| Crystal | Space group | System | Functional | Mean ε_trans [%] |
|---|---|---|---|---|
| WMoSSe3 | P3m1 | +0.8% uniaxial strain along [11-20] | PBE+D3(BJ) | -0.143 |
| CoAg2Cu5 | P3m1 | -1.5% uniaxial strain along [1-100] | PBE | 0.523 |
| Sc4In2AlN7 | R3m | +1.5% uniaxial strain along [0001] | PBE | -0.257 |
| MoSSe | P63mc | +0.8% uniaxial strain along [1-100] | PBE+D3(BJ) | -0.145 |
| Zr2CN | P4/mmm | +3% uniaxial strain along [001] | PBEsol | -0.471 |
| Ba3ZrSn2O9 | P4/mmm | +0.5% uniaxial strain along [001] | PBEsol | -0.112 |
| NiCuAl2 | P4/mmm | +2% uniaxial strain along [001] | PBEsol | -0.787 |
| lanthanum aluminum oxide | I4/mcm | +1% uniaxial strain along [001] | PBE | -0.284 |
| Mg2Cd2HgS5 | R3m | -0.75% uniaxial strain along [0001] | PBEsol | 0.246 |
| Zr3Mn8Si | P3m1 | -2.4% uniaxial strain along [0001] | PBEsol | 0.829 |
| Na2TaNbO6 | R3 | +1% uniaxial strain along [0001] | PBE | -0.232 |
| ZrZnP | P-62m | -1.2% uniaxial strain along [0001] | PBE | 0.433 |
| Mg2CdZn2O5 | R3m | +2% uniaxial strain along [11-20] | PBE | -0.697 |
| Ga7P4As2Sb | R3m | -1.5% uniaxial strain along [0001] | PBE | 0.278 |
| 2H-tin(IV) sulfide | - | -3.6% uniaxial strain along [1-100] | PBE+D3(BJ) | 1.030 |
| Li2MnO2 | P-3m1 | +1.5% uniaxial strain along [0001] | PBEsol | -0.364 |